At the PET-OMat-S (machine-learned potential) level, Ca4Ba (space group I4/m) shows a maximum zone-centre phonon frequency ω_max of the modelled cell of 144.5 1/cm. According to PET-MAD-S 1.6 (machine-learned potential), AlAg2F5 (space group P4/mmm) has a maximum zone-centre phonon frequency ω_max of the modelled cell of 701.1 1/cm. According to PBEsol, Ti2ZrHfO8 (space group C222) has a maximum zone-centre phonon frequency ω_max of the modelled cell of 843.2 1/cm. At the MACE-MPA-0+D3(BJ) (machine-learned potential) level, TiHfSnSr3O9 (space group Amm2) shows a maximum zone-centre phonon frequency ω_max of the modelled cell of 819.4 1/cm. At the SevenNet-0 (machine-learned potential) level, Hf2InYO7 (space group C2) shows a maximum zone-centre phonon frequency ω_max of the modelled cell of 837.7 1/cm. At the PBE+D3(BJ) level, CuAu-ordered Ga2AsP (space group P-4m2) shows a maximum zone-centre phonon frequency ω_max of the modelled cell of 353.9 1/cm and a ΔH_mix relative to GaAs (F-43m) and GaP (F-43m) of 7.444 meV/atom. At the PBEsol level, In2Al2AsSb3 (space group Amm2) shows a maximum zone-centre phonon frequency ω_max of the modelled cell of 315.2 1/cm and a ΔH_mix relative to Al4AsSb3 (Amm2) and In4AsSb3 (Amm2) of 7.055 meV/atom. According to MACE-MPA-0 (machine-learned potential), SnTiPbSrO6 (space group F-43m) has a maximum zone-centre phonon frequency ω_max of the modelled cell of 743.6 1/cm. At the PBE level, luzonite Ga3AlAs4 shows a maximum zone-centre phonon frequency ω_max of the modelled cell of 342.7 1/cm and a ΔH_mix relative to GaAs (F-43m) and AlAs (F-43m) of 2.327 meV/atom. At the r2SCAN level, TlGaSe2 (space group I4/mcm) shows a maximum zone-centre phonon frequency ω_max of the modelled cell of 273.4 1/cm. At the revPBE+D3(BJ) level, Al2In2AsPSb2 (space group Pm) shows a maximum zone-centre phonon frequency ω_max of the modelled cell of 369.2 1/cm. According to SevenNet-0 (machine-learned potential), Hg4Se3S (space group P-43m) has a maximum zone-centre phonon frequency ω_max of the modelled cell of 216.3 1/cm and a ΔH_mix relative to HgS (F-43m) and HgSe (F-43m) of 2.649 meV/atom. At the PET-OMat-S+D3(BJ) (machine-learned potential) level, InAlSc2N4 (space group Pmm2) shows a maximum zone-centre phonon frequency ω_max of the modelled cell of 669.8 1/cm. At the GFN1-xTB (tight binding) level, zinc-blende SiGe (space group F-43m) shows a maximum zone-centre phonon frequency ω_max of the modelled cell of 332.6 1/cm and a mixing enthalpy (reference states: Ge and Si, both in space group Fd-3m) of -50.91 meV/atom. According to SevenNet-0 (machine-learned potential), ferroelectric NbLiO3 has a maximum zone-centre phonon frequency ω_max of the modelled cell of 837.4 1/cm. At the Stillinger-Weber (force field) level, Cd3S2Te (space group I-4m2) shows a maximum zone-centre phonon frequency ω_max of the modelled cell of 372.8 1/cm. According to SevenNet-l3i5 (machine-learned potential), SnGeO4 (space group Cmmm) has a maximum zone-centre phonon frequency ω_max of the modelled cell of 751.0 1/cm. At the PET-MAD-S 1.6 (machine-learned potential) level, In2LiNaTe4 (space group I422) shows a maximum zone-centre phonon frequency ω_max of the modelled cell of 189.6 1/cm. According to PBEsol, Cd3ZnTe4 (space group P-43m) has a maximum zone-centre phonon frequency ω_max of the modelled cell of 168.0 1/cm and a ΔH_mix relative to ZnTe (F-43m) and CdTe (F-43m) of 6.426 meV/atom. At the r2SCAN level, NbTaSc2O8 (space group P2) shows a maximum zone-centre phonon frequency ω_max of the modelled cell of 826.6 1/cm. At the CHGNet 0.3.0 (machine-learned potential) level, InAs shows a maximum zone-centre phonon frequency ω_max of the modelled cell of 162.3 1/cm. At the SevenNet-l3i5 (machine-learned potential) level, PbSn3S4 (space group Pm-3m) shows a maximum zone-centre phonon frequency ω_max of the modelled cell of 123.7 1/cm. At the PET-OMat-S (machine-learned potential) level, HgCsSbSe2S (space group Cmc21) shows a maximum zone-centre phonon frequency ω_max of the modelled cell of 270.0 1/cm. According to PBE+D3(BJ), Al4AsSb3 (space group P-43m) has a maximum zone-centre phonon frequency ω_max of the modelled cell of 353.6 1/cm, an isotropic Poisson ratio (VRH) of 0.271, a H_V (empirical estimate) of 4.751 GPa, an aggregate compressional wave velocity V_P of 4.920 km/s, a speed of sound (shear waves, polycrystal) of 2.756 km/s and a Debye temperature (elastic) of 302.7 K. According to PBEsol, AlInN2 (space group R3m) has a maximum zone-centre phonon frequency ω_max of the modelled cell of 714.4 1/cm. According to SevenNet-l3i5 (machine-learned potential), AlInPAs (space group I212121) has a maximum zone-centre phonon frequency ω_max of the modelled cell of 394.7 1/cm and a ΔH_mix relative to In2PAs (P-4m2) and Al2PAs (P-4m2) of -6.072 meV/atom. At the PBE+D3(BJ) level, ZrHfSrBaO6 (space group Pmmm) shows a maximum zone-centre phonon frequency ω_max of the modelled cell of 793.7 1/cm. According to r2SCAN, MoO3 (space group P4/nmm) has a maximum zone-centre phonon frequency ω_max of the modelled cell of 1006 1/cm. At the PBEsol level, TaNaO3 (space group R3c) shows a maximum zone-centre phonon frequency ω_max of the modelled cell of 941.7 1/cm. At the PBEsol level, AuNaF4 (space group I4/mcm) (remark: doubtful) shows a maximum zone-centre phonon frequency ω_max of the modelled cell of 575.5 1/cm. At the PBEsol level, AlMg3Si8 (space group R-3m) shows a maximum zone-centre phonon frequency ω_max of the modelled cell of 442.1 1/cm. At the PBEsol level, Hg3Cd2ZnS3Te3 (space group Cm) shows a maximum zone-centre phonon frequency ω_max of the modelled cell of 287.6 1/cm and a ΔH_mix relative to CdHgSTe (R3m) and ZnHgSTe (R3m) of -0.205 meV/atom.